[r²SCAN] Zr₂Sb₂O₇ [Cc, monoclinic]: magnetization M = 0.00 μB per atom
[r²SCAN] BaO [F4̄3m, cubic]: compression modulus = 53 GPa; vs expt.: BaO (halite, Fm-3m): bulk modulus 66.2 GPa (298 K, isothermal, K' fixed at 5.7)